We ran revPBE on the (110) surface of Cu in Fm-3m (5.0 Å film) and found that its WF is 3.9 eV. Measurements on it find a work function of 4.5 eV (single crystal, (110) face, angle-resolved photoemission).